First-principles data

DFT-PBE run on NaNCO [R3m] (remark: without LO-TO splitting) finished: top optical phonon = 2243 cm⁻¹